formula; case; theory; remark; distance from adsorbate O to the bonded surface N atom [Å]; vertical position with respect to the top non-H surface atom prior to adsorption [Å]
NH₂-terminated α-cristobalite SiO₂(101) (4.9 NH₂/nm²); O atom (bonded to N of the surface) of reacted O3 (split into H2NO (with NH2 from the slab, with no bond to the surface) and O2 (on Si)), coverage 0.61 per nm²; r²SCAN+rVV10; "one of several forms of this termination; the surface is metastable, as it has a lower form; other products may be lower"; 1.28; 1.3